Crystal & Symmetry & System & Functional & Remark & E_f [eV per atom] & experiment \\
\hline
BCT-zinc oxide & - & - & DFT-PBE & doubtful: it includes the strain energy of another functional's geometry & -1.39 & ZnO (zincite, P63mc): formation enthalpy = -83.7 kcal/mol, or -1.81 eV/atom (298 K) \\
trigonal LaScO3 (lanthanum scandate) & P3m1 & - & DFT-PBE & doubtful: it includes the strain energy of another functional's geometry & -3.30 & - \\
monoclinic Ge1 O3 Zn2 & C2 & - & DFT-PBE & - & -1.26 & - \\
monoclinic W2MoReTe8 (tungsten molybdenum rhenium telluride) & Pm & - & DFT (LDA) & doubtful: it includes the strain energy of another functional's geometry & -0.13 & - \\
rhombohedral CoNiSi4 (cobalt nickel silicide) & R-3m & - & DFT-PBEsol & - & -0.55 & - \\
monoclinic ordered Ge0.2Si0.8C & Cm & - & DFT-PBE & doubtful: it includes the strain energy of another functional's geometry & 0.36 & - \\
rhombohedral LiSr5V4O15 (lithium strontium vanadium oxide) & R-3m & - & PBE+U & - & -2.87 & - \\
monoclinic ordered Hf0.25Zr0.75Se2 & C2/m & - & DFT-PBEsol & - & -1.09 & - \\
cubic lead titanate & Pm-3m & initialized in Pm-3m symmetry & PBE+rVV10L & - & -2.40 & PbTiO3 (tetragonal, P4mm): formation enthalpy = -1145.2 kJ/mol (298 K) \\
monoclinic B1 Cd1 Na1 O3 & C2/c & - & PBEsol+D3(BJ) & doubtful: it includes the strain energy of another functional's geometry & -1.85 & - \\
orthorhombic ordered AlP0.25Sb0.75 & Cmmm & - & DFT-PBEsol & - & 0.11 & - \\
orthorhombic RbTa2O5 (rubidium tantalum oxide) & Cmmm & - & WC & doubtful: it includes the strain energy of another functional's geometry & -2.76 & - \\
cubic Ru-Co-Ni compound RuCoNi2 & F-43m & - & SevenNet-l3i5 (machine-learned potential) & - & 0.18 & - \\
orthorhombic MnCu2O3 (manganese copper oxide) & Pmmn & - & PBE+U & - & -1.25 & - \\
trigonal Ga1 In2 P1 Sb2 & P3m1 & - & PET-OMAD-S (machine-learned potential) & - & -0.10 & - \\
orthorhombic MgHgZnTe3 (magnesium mercury zinc telluride) & Imm2 & - & DFT (LDA) & doubtful: it includes the strain energy of another functional's geometry & -0.44 & - \\
trigonal Ta-Ag-Cu compound Ta2AgCu3 & P3m1 & - & DFT-PBEsol & - & 0.23 & - \\
Ag4CTe6O & P-62m & - & DFT-r2SCAN & doubtful: it includes the strain energy of another functional's geometry & 0.23 & - \\
Zr2SeTe3 & P-6m2 & P3m1 order with 15% unlike pairs & PBE+D3(BJ) & - & -0.86 & - \\
trigonal HfSiO4 (hafnium silicate) & P312 & - & DFT-PBE & - & -3.07 & HfSiO4 (hafnon (zircon structure), I41/amd): formation enthalpy = -2050.6 kJ/mol (298 K, drop solution calorimetry) \\
BaMnSb2 & I4/mmm & - & PET-OMat-S (machine-learned potential) & - & -0.46 & - \\
trigonal C1 Hf8 Mo4 N3 & P-3m1 & - & r2SCAN+D3(BJ)-ATM+SOC & doubtful: it includes the strain energy of another functional's geometry & -0.69 & - \\
orthorhombic ordered W0.25Mo0.75Se2 & Pmm2 & - & DFT (LDA) & doubtful: it includes the strain energy of another functional's geometry & -0.69 & - \\
tetragonal La2ScTiO6 (lanthanum scandium titanium oxide) & P4/mmm & - & DFT-PBEsol & doubtful: it includes the strain energy of another functional's geometry & -3.48 & - \\